A sheet of MoS2 (-0.8% biaxial strain in its plane) was studied in LDA (VWN), where its theoretical band gap equals 1.89 eV. Within r²SCAN, copper(I) tetrachloroaluminate (CuAlCl<sub>4</sub>) [P2/m, monoclinic] (-2.4% uniaxial strain along [100]) (remark: doubtful) is found to have a direction-averaged hole mass m<sub>h</sub> (harmonic mean) of 4.708 m_0. Na<sub>8</sub>InHg<sub>3</sub>Pb<sub>4</sub> [P-6m2, hexagonal] was studied in PET-MAD-S 1.6 (machine-learned potential), where its mean atomic volume equals 29.2 Å^3/atom. Within MACE-MPA-0 (machine-learned potential), BaSrZr<sub>2</sub>O<sub>6</sub> [Amm2, orthorhombic] is found to have an enthalpy of formation of -3.37 eV atom⁻¹.